Computed values

Mn at the Σ9 (114)[1-10] symmetric tilt grain boundary in fcc Ir, substituting for Ir, 3.19 solute atoms per nm² by r2SCAN meta-GGA (remark: a lower structure may exist) => d_min(Mn-Mn) 2.72 angstrom, minimum Mn-Ir internuclear distance 2.74 angstrom, Bader partial charge on the Mn solute 0.97 e, grain boundary expansion relative to the clean boundary, measured along the boundary normal -0.02 angstrom, Mn solute magnetic moment 3.98 Bohr magnetons